cubic CsGeCl₃
functional: GGA-PBE
volume per atom: 30.4 A^3/atom

Ge₂Sn in I4/mmm, no. 139
functional: DFT-LDA
remark: doubtful
mean magnitude of the group velocity on the Fermi surface: 11.58 10⁵ m/s

LiLaCdP2 in Pmmm, at 10 GPa
functional: GGA-PBEsol
electronic density of states near the Fermi level (within about 0.2 eV): 0.206 states/eV per atom

AuScCl₄ in C2/m, no. 12, at 6 GPa
functional: HSE
calculated lowest direct bandgap: 2.134 eV